triclinic NaAg2BiBr4Cl2 [P1] by rVV10 (remark: doubtful: it includes the strain energy of another functional's geometry) => energy of mixing from NaAg2BiBr6 and NaAg2BiCl6 in the R3 structure 1.045 meV/atom
NaAg2BiBr3Cl3 [P1] by r2SCAN+rVV10 (remark: doubtful: it includes the strain energy of another functional's geometry) => energy of mixing from NaAg2BiBr6 and NaAg2BiCl6 in the R3 structure 3.887 meV/atom